Calculated properties

orthorhombic ordered Hf1.5Ti0.5CN (space group No. 25) | MACE-MPA-0 (machine-learned potential) | Voigt–Reuss–Hill shear modulus: 187.7 GPa | modulus of elasticity (Hill average): 458.7 GPa | Poisson's ratio (Hill): 0.222 | longitudinal sound velocity v_l (polycrystalline): 6.788 km/s | transverse wave speed c_T in a polycrystalline solid: 4.056 km/s | Debye temperature from elastic wave velocities: 591.0 K
Al2SeS (space group R3m) | PET-MAD-S 1.6+D3(BJ) (machine-learned potential) | Voigt–Reuss–Hill shear modulus: 14.56 GPa | modulus of elasticity (Hill average): 36.19 GPa | elastic stiffness coefficient c11: 108.6 GPa | elastic stiffness coefficient c12: 29.71 GPa | elastic stiffness coefficient c13: 6.24 GPa | elastic stiffness coefficient c33: 12.57 GPa
trigonal ordered Mg0.5Hg0.5S (space group No. 156) | PET-OMAD-S (machine-learned potential) | Voigt–Reuss–Hill shear modulus: 14.56 GPa | modulus of elasticity (Hill average): 40.25 GPa | energy difference ΔE with respect to the P-4m2 phase: -0.29 meV per atom | Poisson's ratio (Hill): 0.383 | longitudinal sound velocity v_l (polycrystalline): 3.901 km/s | transverse wave speed c_T in a polycrystalline solid: 1.702 km/s
monoclinic ordered SnS0.75Te0.25 (space group No. 12) | DFT-PBEsol | Voigt–Reuss–Hill shear modulus: 28.67 GPa | modulus of elasticity (Hill average): 73.47 GPa | Poisson's ratio (Hill): 0.281 | longitudinal sound velocity v_l (polycrystalline): 4.055 km/s | transverse wave speed c_T in a polycrystalline solid: 2.237 km/s | Debye temperature from elastic wave velocities: 252.8 K
cubic In4LaY (space group No. 216) | PET-MAD-S 1.6 (machine-learned potential) | Voigt–Reuss–Hill shear modulus: 31.99 GPa | modulus of elasticity (Hill average): 81.80 GPa | elastic stiffness coefficient c11: 112.9 GPa | elastic stiffness coefficient c12: 35.82 GPa | elastic stiffness coefficient c44: 28.25 GPa | Poisson's ratio (Hill): 0.278
monoclinic YScW10 (space group No. 12) | PET-MAD-S 1.6 (machine-learned potential) | Voigt–Reuss–Hill shear modulus: 108.7 GPa | modulus of elasticity (Hill average): 277.3 GPa | ω_max(Γ) of the simulation cell: 291.8 cm⁻¹ | mixing energy relative to ScW5 and YW5 in the Cmmm structure: 4.181 meV per atom | Poisson's ratio (Hill): 0.276 | longitudinal sound velocity v_l (polycrystalline): 4.662 km/s
MgHg2ZnS4 (space group R3m) | PET-OMAD-S (machine-learned potential) | Voigt–Reuss–Hill shear modulus: 18.17 GPa | modulus of elasticity (Hill average): 49.57 GPa | elastic stiffness coefficient c11: 88.13 GPa | elastic stiffness coefficient c12: 46.55 GPa | elastic stiffness coefficient c13: 44.02 GPa | elastic stiffness coefficient c33: 102.0 GPa
Na2ThAs2 (space group P-3m1) | DFT-PBEsol | Voigt–Reuss–Hill shear modulus: 28.10 GPa | modulus of elasticity (Hill average): 69.98 GPa | elastic stiffness coefficient c11: 96.62 GPa | elastic stiffness coefficient c12: 29.50 GPa | elastic stiffness coefficient c13: 28.39 GPa
monoclinic Cd3BiClI2 (space group No. 6) | MACE-MPA-0 (machine-learned potential) (remark: doubtful: it relaxed to a cell whose proportions differ from the given one's by over 8%) | Voigt–Reuss–Hill shear modulus: 4.27 GPa | modulus of elasticity (Hill average): 11.55 GPa | Poisson's ratio (Hill): 0.353 | longitudinal sound velocity v_l (polycrystalline): 1.989 km/s | transverse wave speed c_T in a polycrystalline solid: 0.949 km/s | Debye temperature from elastic wave velocities: 91.56 K
Hf3ZrIn2 (space group P-3m1) | PET-OMAD-S (machine-learned potential) | Voigt–Reuss–Hill shear modulus: 49.24 GPa | modulus of elasticity (Hill average): 127.8 GPa | ω_max(Γ) of the simulation cell: 173.8 cm⁻¹ | mixing energy relative to Zr2In and Hf2In in the P63/mmc structure: 0.936 meV per atom | Poisson's ratio (Hill): 0.298 | longitudinal sound velocity v_l (polycrystalline): 3.910 km/s
tetragonal GaAl4N2As3 (space group No. 119) | DFT-PBEsol | Voigt–Reuss–Hill shear modulus: 46.86 GPa | modulus of elasticity (Hill average): 121.7 GPa | elastic stiffness coefficient c11: 167.6 GPa | elastic stiffness coefficient c12: 76.22 GPa | elastic stiffness coefficient c13: 81.09 GPa | elastic stiffness coefficient c33: 113.3 GPa
rhombohedral MgSnCl6 (space group No. 148) | PET-MAD-S 1.6 (machine-learned potential) | Voigt–Reuss–Hill shear modulus: 22.82 GPa | modulus of elasticity (Hill average): 55.01 GPa | elastic stiffness coefficient c11: 55.10 GPa | elastic stiffness coefficient c12: 10.61 GPa | elastic stiffness coefficient c13: 21.07 GPa | elastic stiffness coefficient c33: 69.57 GPa